KMg2V4Si8O24 (C2/m, monoclinic), neutral O-site vacancy (v_O), O-rich limit | r2SCAN | defect formation energy 5.5 eV
CdZn3As4O14 (P2_1, monoclinic), neutral O-site vacancy (V_O), O-rich limit | r2SCAN | defect formation energy 2.2 eV
TiVGaC (P6_3mc, hexagonal), neutral C-site vacancy (v_C), C-rich limit | r2SCAN | defect formation energy 3.2 eV
CuSc3O6 (Ibca), neutral O vacancy, O-rich | r2SCAN | defect formation energy 1.9 eV
Mg2RhB6 (Pbam), neutral Mg vacancy, Mg-rich | r2SCAN | defect formation energy 2.7 eV
LuSc(BO3)2 (R-3, rhombohedral), neutral O-site vacancy (V_O), O-rich limit | r2SCAN | defect formation energy 6.9 eV
BaGe4O9 (P321, trigonal), neutral O-site vacancy (V_O), O-rich limit | r2SCAN | defect formation energy 3.6 eV
K8Sr8PbSn7HCl38F (P1, triclinic), neutral Sn-site vacancy (V_Sn), Sn-rich limit | r2SCAN+rVV10 | defect formation energy 0.1 eV
Ti3B8O6N8 (P2_1, monoclinic), neutral N-site vacancy (V_N), N-rich limit | r2SCAN | defect formation energy 7.5 eV
NaLi2Tl3Cu2In2S10 (C2, monoclinic), neutral Cu-site vacancy (V_Cu), Cu-rich limit | r2SCAN | defect formation energy 1.2 eV
In2Ti8N7 (P-6m2, hexagonal), neutral In-site vacancy (V_In), In-rich limit | LDA | defect formation energy 1.1 eV
Fe2VAl (F-43m), neutral Al vacancy, Al-rich | r2SCAN | defect formation energy 0.0 eV